First-principles data

When MgZnSn2O6 [R3, no. 146] is calculated with mBJ, the theoretical energy gap is 3.5 eV.

When a 2D slab of ordered SnS0.5Se1.5 is calculated with DFT (PBE), the theoretical energy gap is 0.8 eV.

We ran r2SCAN+rVV10 on ordered Ta0.5Nb0.5C [R-3m, no. 166] and found that its theoretical energy gap is 0.0 eV.

When InSb (-1% (111) biaxial strain) is calculated with DFT (PBE), the theoretical energy gap is 0.0 eV. Measurements on unstrained InSb (cubic, F-43m) find a band gap of 0.18 eV (300 K).

When CdHg4Se5 [I-4m2] (on the lattice of CdHg4S5) is calculated with PW91, the theoretical energy gap is 0.0 eV.

We ran PBE0 on CsTlTiF6 [P3m1, no. 156] (-3% [11-20] uniaxial strain) and found that its theoretical energy gap is 6.0 eV.

We ran DFT (PBE) on ordered Hf0.5Zr0.5O2 [P-4m2, no. 115] and found that its theoretical energy gap is 4.3 eV.

When BiSeCl [Pnma, no. 62] (under +1.12% shear between [010] and [001]) is calculated with DFT-LDA, the theoretical energy gap is 1.5 eV.

We ran HSE06 hybrid DFT on W2TiVO8 [Immm, no. 71] (-1.2% (001) biaxial strain) (remark: not the ground state) and found that its theoretical energy gap is 0.0 eV.

We ran PBE0@PBE on SrGeS2 [Pmc21] and found that its theoretical energy gap is 1.9 eV.

We ran GW (G0W0 from PBE) on W2Mo2S3Se5 [P3m1, no. 156] (pressurized to 8 GPa) and found that its theoretical energy gap is 0.7 eV.

We ran r2SCAN meta-GGA on NbIrSi [Pnma] and found that its theoretical energy gap is 0.0 eV.

We ran vdW-DF-cx on MgAg6 [I4/mmm, no. 139] and found that its theoretical energy gap is 0.0 eV.

We ran SCAN on Ta2VSi6 [C222, no. 21] (+3% (001) biaxial strain) and found that its theoretical energy gap is 0.0 eV.

We ran DFT (PBE) on HfZrSi2O8 [I-4m2] and found that its theoretical energy gap is 4.6 eV.

When Cr3GeP [P-421m] is calculated with MS2 (remark: doubtful), the theoretical energy gap is 0.0 eV.